Simulation summary

BeCd2ZnTe4 (space group R3m), (0001) biaxial strain, ε = +1% | LDA | calculated band gap 0.78 eV